| crystal | space group | system | theory | result | observed |
|---|---|---|---|---|---|
| Pt2IrO6 | No. 51 | spin-restricted | r2SCAN | average volume per atom 10.8 Å3/atom | - |
| MnCo2CuInSi | Cm | - | r2SCAN | average volume per atom 13.3 Å3/atom | - |
| Cu3As2 | P-421m | - | the RPA on formation and cohesion (on r2SCAN's orbitals) | formation energy E_f at the RPA level 0.06 eV atom⁻¹; cohesive energy in the random-phase approximation 3.02 eV atom⁻¹ | - |
| Zr7O8N4 | No. 1 | - | HSE06 | calculated VBM–CBM gap 4.14 eV | - |
| Ba4CoFeN4 | P21/m | - | r2SCAN | maximum on-site magnetic moment 1.59 μB; J_s 0.00 T | - |
| rutile-type ZrO2 | P42/mnm | - | r2SCAN | rigidity modulus 99 GPa; Young modulus 257 GPa | ZrO2 (monoclinic, P21/c): shear modulus 96.5 GPa; ZrO2 (phase not stated): Young's modulus 200 GPa |
| CoFeO(PO4) | No. 62 | - | r2SCAN+U | magnetic moment per atom 0.00 μ_B/atom | - |
| Mo2O5 | No. 2 | - | r2SCAN+U | rigidity modulus 30 GPa; Young modulus 72 GPa | - |
| SrGe2VO6 | No. 15 | - | r2SCAN+U | rigidity modulus 52 GPa; Young modulus 135 GPa | - |
| Sc4MgMn | No. 216 | (311)-oriented surface, spin-restricted | PBEsol | specific surface energy 1.16 J/m² | - |
| MgV2Se4 | No. 62 | - | a learned potential, on a structure that the potential relaxed and DFT didn't | mean atomic volume of the structure optimised with a machine-learned potential and not with DFT 19.61 Å3/atom; MLIP formation energy (MLIP-relaxed structure, no DFT relaxation) -0.923 eV atom⁻¹; ML-potential decomposition energy (negative if stable, structure relaxed by the potential and not by DFT) 136 meV per atom | - |
| Fe3AsO6 | No. 146 | - | r2SCAN+U | average volume per atom 13.6 Å3/atom | - |
| Al2Ti3O5 | No. 12 | - | r2SCAN+U | calculated smallest direct band-gap energy E_g,dir 0.65 eV | - |
| Sn4SbSe7 | No. 8 | (201)-oriented surface | r2SCAN+rVV10 | specific surface energy 0.28 J/m² | - |
| Cs2MgGe4 | No. 216 | (110)-oriented surface | r2SCAN | ionisation energy 3.85 eV | - |
| TiWSn2 | P-3m1 | - | r2SCAN | calculated VBM–CBM gap 0.00 eV | - |